First-principles data

| Formula | Case | Functional | Remark | Voronoi spin population of the atom [electrons] |
|---|---|---|---|---|
| Si | N–Sn complex (N_i–Sn_Si), charge 0, spin 1/2, about Cs symmetry, nucleus: Si with 3 Si at 2.34 to 2.37 Å and 1 Sn at 2.64 Å, 5.77 Å from the atom with the most spin | DD-PBE0 on HSE06 geometries | sensitive to the k-mesh | 0.075 |